DFT results

r2SCAN+rVV10 with HSE06 band edges gives an interstitial copper atom in rhombohedral bismuth iodide (remark: further charges may be stable) a number of unpaired spins in charge state +2 of 1, a number of unpaired spins in charge state +1 of 0.00 and a number of unpaired spins in charge state -1 of 0.00.

r2SCAN+rVV10 with HSE06 band edges predicts that a nitrogen-on-tellurium substitution in lithium aluminum telluride in I$\bar{4}$2d (remark: further charges may be stable) has a number of unpaired spins in charge state 0 of 1 and a number of unpaired spins in charge state -1 of 0.00.

r2SCAN with HSE06 band edges gives sodium on the lead site in PbNaB$_5$O$_9$ in P2$_1$/c (remark: further charges may be stable) a number of unpaired spins in charge state 0 of 1 and a number of unpaired spins in charge state -1 of 0.00.

r2SCAN with HSE06 band edges predicts that strontium on the magnesium site in tetragonal strontium magnesium tungstate has a number of unpaired spins in charge state +1 of 1 and a number of unpaired spins in charge state 0 of 0.00.

r2SCAN+rVV10 with HSE06 band edges predicts that interstitial Rb in RbCdCl3 in Pnma (remark: further charges may be stable) has a number of unpaired spins in charge state +1 of 0.00 and a number of unpaired spins in charge state 0 of 1.

r2SCAN with HSE06 band edges gives calcium on the scandium site in calcium scandate in Fd$\bar{3}$m (remark: further charges may be stable) a number of unpaired spins in charge state 0 of 1 and a number of unpaired spins in charge state -1 of 0.00.

r2SCAN with HSE06 band edges predicts that an oxygen monovacancy in gallium vanadate in Cmcm (at (0, 0.24, 0.03), Wyckoff 8f) (remark: further charges may be stable) has a number of unpaired spins in charge state +2 of 0.00, a number of unpaired spins in charge state +1 of 1, a number of unpaired spins in charge state 0 of 0.00 and a number of unpaired spins in charge state -1 of 1.

r2SCAN with HSE06 band edges gives a chlorine-on-oxygen substitution in strontium vanadate fluorapatite (SVAP) (12i position, fractional coordinates 0.09, 0.34, 0.57) (remark: further charges may be stable) a number of unpaired spins in charge state +1 of 0.00 and a number of unpaired spins in charge state 0 of 1.

r2SCAN+rVV10 with HSE06 band edges gives phosphorus on the indium site in CuPt-ordered InAs$_{0.5}$P$_{0.5}$ (Wyckoff site 3a, x = 0, y = 0, z = 0) a number of unpaired spins in charge state +2 of 0.00, a number of unpaired spins in charge state +1 of 1 and a number of unpaired spins in charge state 0 of 0.00.

r2SCAN+rVV10 with HSE06 band edges gives an arsenic interstitial in CuAu-ordered GaSb$_{0.5}$As$_{0.5}$ in P$\bar{4}$m2 a number of unpaired spins in charge state 0 of 1 and a number of unpaired spins in charge state -1 of 0.00.

r2SCAN with HSE06 band edges gives an interstitial hydrogen atom in iridium sesquisulfide in Pbcn (remark: further charges may be stable) a number of unpaired spins in charge state +1 of 0.00 and a number of unpaired spins in charge state 0 of 1.

r2SCAN with HSE06 band edges predicts that an yttrium-on-barium substitution in La$_2$BaO$_4$ in Pnma (remark: further charges may be stable) has a number of unpaired spins in charge state +1 of 0.00 and a number of unpaired spins in charge state 0 of 1.

r2SCAN with HSE06 band edges predicts that an aluminum-on-magnesium substitution in NiMgLa$_2$O$_6$ in R$\bar{3}$ (remark: further charges may be stable) has a number of unpaired spins in charge state +1 of 0.00 and a number of unpaired spins in charge state 0 of 1.

r2SCAN with HSE06 band edges predicts that a magnesium-on-copper substitution in TiCu$_2$Rb$_2$S$_4$ in P4$_2$/mcm (remark: further charges may be stable) has a number of unpaired spins in charge state +1 of 0.00 and a number of unpaired spins in charge state 0 of 1.

r2SCAN with HSE06 band edges gives O on N's site in MgGa2SiN4 in I-42m (remark: further charges may be stable) a number of unpaired spins in charge state +1 of 0.00 and a number of unpaired spins in charge state 0 of 1.

r2SCAN with HSE06 band edges gives an indium monovacancy in Ti$_2$In$_2$O$_7$ in C2/m a number of unpaired spins in charge state +3 of 0.00, a number of unpaired spins in charge state +2 of 1, a number of unpaired spins in charge state +1 of 0.00, a number of unpaired spins in charge state 0 of 1, a number of unpaired spins in charge state -1 of 0.00 and a number of unpaired spins in charge state -2 of 1.